compound  space group  method  Fröhlich coupling α of the more strongly coupled carrier, with r2SCAN's phonons
magnesium aluminum oxide spinel  Fd-3m  r2SCAN's bands and phonons, by Fröhlich's formula  7.2
chalcopyrite copper gallium telluride  -  r2SCAN's bands and phonons, by Fröhlich's formula  0.2